## Ti diffusion along the coincidence interface of Ir(111) with Ti-terminated TiN(111), matched at 16:13 surface cells, rotated by 13.9°, TiN strained by 0.8% and 0.8%
RPBE results
remark: the same calculation in r2SCAN missed its lab check; an idealized interface; metastable, as the host can rebuild around the defect
segregation energy referenced to the solute's lowest-energy site in bulk Ir (negative values favor segregation): 0.15 eV

## Si diffusion along the coincidence interface of Ir(111) with Si-terminated 3C-SiC(111), matched at 4:3 surface cells, rotated by 30°, SiC strained by 1.9% and 1.9%
RPBE results
remark: the same calculation in r2SCAN missed its lab check; an idealized interface
segregation energy referenced to the solute's lowest-energy site in bulk Ir (negative values favor segregation): -0.62 eV

## Co-doped Σ3 (111)[1-10] coherent twin grain boundary of fcc Ir, 1.3 solutes per nm² of boundary
r²SCAN results
remark: this method missed its lab check
impurity segregation energy at its preferred segregation site, relative to its preferred site in bulk iridium (negative if bound): -0.11 eV